DFT results

TiNiSi2 (Pmn21) was studied in r²SCAN, where its V/N equals 13 Å^3/atom. Within PBEsol, InGaS<sub>3</sub> (indium gallium sulfide) (#161) (-1.5% biaxial strain in the (0001) plane) (remark: without LO-TO splitting) is found to have a highest phonon wavenumber at q = 0 (without LO–TO splitting) of 357 1/cm.